Computed values

Calculations on PuNiGa [P-62m] with r2SCAN meta-GGA yield a volume of 17.6 Å3/atom.
Calculations on MgPd6Te2 [P-62m, no. 189] with r2SCAN meta-GGA yield a reflectivity at 450 nm of 51 %, a reflectivity at 550 nm of 58 %, a reflectivity at 633 nm of 56 % and a reflectivity at 650 nm of 55 %.
Calculations on Li2Ca(CO3)2 [R-3, no. 148] with r2SCAN+rVV10 shifted to the HSE06 gap yield a zero-frequency electronic refractive index of 1.61, an electronic contribution to the dielectric constant of 2.58, a n at 589 nm of 1.62, a long-wavelength refractive-index anisotropy of 0.151, a birefringence at 589 nm of 0.159 and a V_d of 67.
With r2SCAN meta-GGA, we obtain for Ac2VN3 [C2/c, no. 15] a site-resolved magnetic moment (V) of 0.41 Bohr magnetons.
With r2SCAN meta-GGA, we obtain for the 151Eu Mössbauer spectrum of EuIr2Ga8 [Pbam, no. 55] a chemical isomer shift of europium with respect to EuF3 of -10.5 mm/s, a Eu quadrupole interaction eQV_zz of -10.32 mm/s, a principal component of the electric field gradient at the europium site of -8.21 ×10²¹ V/m² and an asymmetry parameter of the electric field gradient at Eu of 0.36.
Calculations on Sc3GaAl2 [P4/mmm, no. 123] with r2SCAN meta-GGA yield a 3d-projected local density of states at the Fermi level per eV per scandium atom of 0.56, a 4s-projected local density of states at the Fermi level per eV per gallium atom of 0.030, a 4p-projected local density of states at the Fermi level per eV per gallium atom of 0.12 and a 3p-projected local density of states at the Fermi level per eV per aluminum atom of 0.097.
Calculations on BaP4O11 [P21/c, no. 14] with r2SCAN meta-GGA yield a m_e*[010] of 0.56 m₀, a conduction-band effective mass at 7° from the normal to the (001) plane of 0.60 m₀ and an effective electron mass at 7° to the a direction of 0.68 m₀.
With r2SCAN meta-GGA, we obtain for Sc4AgGaAl2 [R-3m, no. 166] a volume-specific absorption cross-section σ_abs/V of a small sphere in H₂O (400–700 nm) of 16 μm²/μm³ and a volume-specific absorption cross-section σ_abs/V of a small sphere in H₂O (700–1350 nm) of 4.5 μm²/μm³.
With r2SCAN+rVV10 shifted to the HSE06 gap, we obtain for Tl2Hg2UI6 [C2/m] a real part of the refractive index at 589 nm with the electric field 16° off the a axis of 2.39, a refractive index at 589 nm at 45° to the c axis of 2.72 and a refractive index at 589 nm for light polarized along b of 2.79.
Calculations on CaPb2PuO6 [P21/c] with r2SCAN meta-GGA yield a magnetization M of 0.20 μB/atom.
Calculations on CaLaCuTe3 [Cmcm, no. 63] with r2SCAN+rVV10 yield an abs(C_Q) for La of 6.49 MHz, a highest ν_NQR(La) of 1.30 MHz, a principal component of the electric field gradient at the copper site of -0.78 ×10²¹ V/m², an asymmetry parameter of the electric field gradient at Cu of 0.49, an abs(C_Q) for Cu of 4.12 MHz and a highest ν_NQR(Cu) of 2.14 MHz.
Calculations on sulphohalite (Na6(SO4)2ClF) with r2SCAN meta-GGA yield a K/G of 1.56, a longitudinal acoustic velocity of 5.86 km/s, a transverse wave speed c_T of 3.44 km/s, an average elastic wave velocity v_m of 3.81 km/s, a Debye temperature θ_D of 471 K and a minimum lattice thermal conductivity κ_min of 1.2 W m⁻¹ K⁻¹.